Simulation summary

- C_Si near the SiO2/4H-SiC polar-face interfaces (model 3), a-SiO2/4H-SiC(0001) Si-face, interface 1, 5.1 Å into the a-SiO2, site bonded to 4 O: HSE06 (remark: one site in one model) net spin moment (charge state -1) 1 μB, length of the C atom's shortest bond, to O (charge state -1) 1.362 Å, intrinsic atomic orbital (IAO) charge of the C atom (charge state -1) 0.48 e, largest Hirshfeld spin of one atom, on C (charge state -1) 0.56 μB
- Cu interstitial near the SiO2/Si(001) interface (model 2), 2.7 Å into the Si from interface 1, bonded to 1 O + 6 Si at charge +1, bonded to 1 O + 1 Si at charge -1: HSE06 (remark: one site in one model) net spin moment (charge state +1) 0.00 μB, length of the Cu atom's shortest bond, to Si (charge state +1) 2.383 Å, intrinsic atomic orbital (IAO) charge of the Cu atom (charge state +1) 0.77 e
- complex of one oxygen vacancy and 2 fluorine atoms near the m-HfO2(001)/a-SiO2 interface, at a depth of 5.9 Å in monoclinic HfO2 from interface 1: HSE06 (remark: one site in one model; its depth differs with its charge) net spin moment (charge state +1) 1 μB, largest Hirshfeld spin of one atom, on O (charge state +1) 0.83 μB